Calculated properties

compound	symmetry	system	theory	remark	result
low-cristobalite SiO2(101) carrying 4.9 single (Q³) SiOH groups per 100 Å²	-	reaction O-Zr(C5H5)(NMe2)2* + H2O2 → O-Zr(C5H5)(NMe2)(OOH)* + HNMe2 (co-reactant's ligand exchange; following O-H* + ZrCp(NMe2)3 → O-Zr(C5H5)(NMe2)2* + HNMe2; the grafted Zr is bonded to one O of the surface), cell area 1.63 nm²	HSE06-D3(BJ)//r2SCAN+rVV10	r2SCAN+rVV10 missed its lab check on barriers; a barrierless path may exist; a lower path may exist	barrier height ΔE‡ referenced to the adsorbed reactant state 0.00 eV; barrier height measured from the separated reactants -0.26 eV; reverse energy barrier from the product state before desorption 0.92 eV; overall ΔE‡ including the desorption step (greatest rise from any state to any that follows it) 0.50 eV
MgO	Fm-3m	Na on Mg's site next to a vacancy of O, charge 0, spin 1/2, about C4v symmetry, nucleus: O with 6 Mg at 2.09 to 2.11 Å, 4.66 Å from the atom with the most spin, mean of 4 alike	PBEsol on HSE06 geometries	-	isotropic part of the ¹⁷O hyperfine tensor -2.05 MHz; anisotropic ¹⁷O hyperfine coupling constant b (A∥ = a + 2b) -0.16 MHz; oxygen-17 quadrupole coupling constant (QCC) -0.05 MHz; net spin within the atom's Voronoi cell 0.001 electrons
gas-phase oxygen atom transfer (OAT) reaction of IrCl(CO)2 with N2O forming IrOCl(CO)2 and N2	-	-	ωB97M-V//ωB97X-D3(BJ)	this method missed its lab check on transition metals' reaction enthalpies; a ground state's spin is unsure; strong spin-orbit coupling is left out	ΔrH(298 K) -91.2 kJ mol⁻¹; Gibbs free energy of reaction at 100 °C and 1 bar -94.8 kJ mol⁻¹; Gibbs free energy of reaction at 200 °C and 1 bar -96.0 kJ mol⁻¹; Gibbs free energy of reaction at 300 °C and 1 bar -97.3 kJ mol⁻¹; Gibbs free energy of reaction at 400 °C and 1 bar -98.8 kJ mol⁻¹
N absorbed interstitially just under the Al-terminated Al3Ta(110) surface	-	3 N adatoms per cell (4.3 nm⁻²), the most weakly bound one moved to its preferred site between 2.15 and 5 Å deep while the rest remain adsorbed	r2SCAN+rVV10 on rescaled rev-vdW-DF2 geometries	the same calculation in rev-vdW-DF2 missed its lab check on pure metals	energy with respect to surface-adsorbed N 1.10 eV
monoclinic ZrO2	P21/c	interstitial C, net spin 1 μB at charge +3 and 0 μB at charge +2, in a metastable form at charge +2	HISS + one-dimensional multiphonon theory with HSE06 coupling	one charge is never the lowest (negative U); other routes probably dominate; such values missed their lab check badly, and real capture can be far faster	direct nonradiative multiphonon electron capture cross section at T = 300 K, initial charge state +3 3.8e-15 cm²
amorphous oxide with a metal composition of In:Ga:Zn = 1:3:6	-	Zn atom (bonded to 4 O; 3.67 Å from the defect) (the higher in coupling of 2 such) at interstitial H (charge -1; as H on metal; nearest metals Zn at 1.7 Å, Zn at 1.9 Å, Zn at 2.0 Å, Zn at 3.1 Å and Zn at 3.4 Å)	r2SCAN	such values missed their lab check; a learned potential made the glass; usually not the lowest form at this charge; includes a lasting rearrangement of the glass	⁶⁷Zn C_Q 18.9 MHz; quadrupolar asymmetry 0.33
amorphous Ga-Zn oxide (Ga:Zn = 5:1)	-	O atom (bonded to 4 Ga at 1.86 to 2.18 Å), defect-free, quenched sample 4	HSE06 on r2SCAN geometries	such values missed their lab check; a learned potential made the glass	NQCC C_Q for ¹⁷O 3.43 MHz
cubic yttria	-	H interstitial paired with Ca at the Y position, charge 0, C1 symmetry, local vibrational mode: the highest of 3, mainly a stretch of O-H	r2SCAN	-	KE(defect H)/KE(mode) 0.94; mode kinetic energy fraction on O at 0.98 Å from the defect's H 0.06; tilt of the defect H atom's oscillation direction away from ⟨111⟩ 7 degrees
gaseous W(PF3)2	-	name: bis(trifluorophosphine)tungsten	binary-encounter-Bethe (BEB) theory on G0W0 levels//ωB97X-D3(BJ)	not checked against measurements	total electron ionization cross section at 50 eV 17.3 Å²; total electron ionization cross section at 70 eV 18.9 Å²; total electron ionization cross section at 100 eV 19.2 Å²; total electron ionization cross section at 200 eV 16.4 Å²; total electron ionization cross section at 500 eV 10.3 Å²; total electron ionization cross section at 1000 eV 6.43 Å²
(2×1)-reconstructed Si0.5Ge0.5(100) surface with each dimer atom terminated by one hydrogen atom	-	etch step (*Ge)(*Si)Ge(OH)2 + H2O(g) + H2O(g) → (*Si)Ge(OH)3 + *GeH + H2O(g) (H2O breaking the Ge-Ge back bond, with a second H2O as the proton's relay; once the site has reacted with 1 H2O), reacting Ge with initial Ge–O 1.79, 1.80 Å, Ge–Si 2.40 Å and Ge–Ge 2.44 Å, 2.44 Å bond cleaved, 1.22 nm² supercell	HSE06-D3(BJ)//r2SCAN+rVV10 with a ωB97M-V cluster correction	r2SCAN+rVV10 missed its lab check on barriers; one random arrangement of the alloy	ΔE‡ relative to the adsorbed reactants 2.40 eV; energy of the transition state with respect to the infinitely separated reactants 1.40 eV; backward activation energy Ea,b (adsorbed products as reference) 1.60 eV
RuSi (ruthenium monosilicide)	Pm-3m, No. 221	freestanding (111) thin film (t = 1.77 nm), thickness 21 atomic layers, two Si-terminated surfaces, T = 300 K, I ∥ [10-1]	PBEsol on rescaled r2SCAN geometries	not checked against measurements	conductance per unit width in the ballistic limit (Fermi energy shifted by +0.1 eV) 9.04 G₀/nm
Al(CH3)2 on the Al-terminated CuAl2(001) slab (θ phase, initial Cl adatom density 9.6 per nm²)	-	supercell area of 1.46 nm²	rev-vdW-DF2	the surface itself rearranges; the layer rearranges into a lower form than its reference; the layer has a lower arrangement that the search missed; may include a further rebuilding of the surface	Bader net charge Q_ads 0.88 e; adsorption-induced work function change -0.24 eV; harmonic ν_max of the adsorbate 3020 cm-1
gaseous HfO	-	name: hafnium monoxide	binary-encounter-Bethe (BEB) theory on G0W0 levels//ωB97X-D3(BJ)	not checked against measurements	total electron ionization cross section at 8 eV 0.0921 Å²; total electron ionization cross section at 10 eV 0.889 Å²; total electron ionization cross section at 12 eV 1.65 Å²; total electron ionization cross section at 15 eV 3.00 Å²; total electron ionization cross section at 20 eV 4.60 Å²; total electron ionization cross section at 30 eV 6.20 Å²
ZrCl4 + CH3C(O)OH → Zr(CH3C(O)O)Cl3 + HCl (protonolysis, gas phase)	-	-	PW6B95-D3(BJ)//ωB97X-D3(BJ)	the same calculation in ωB97M-V missed its lab check on transition metals' reaction enthalpies	ΔrH(298 K) -10.1 kJ mol⁻¹
(001) SnF4	-	reaction Sn(OCH3)4* → Sn vacancy + Sn(OCH3)4(g) at a top Sn atom (originally bonded to 6 F), 1.65 nm² supercell	RPBE//r2SCAN+rVV10	not checked against measurements; a state may be metastable	desorption energy of the volatile etch product 0.88 eV
gaseous Ir(PH2)(CO)2	-	-	ωB97X-D3(BJ)	-	electric dipole magnitude 1.58 D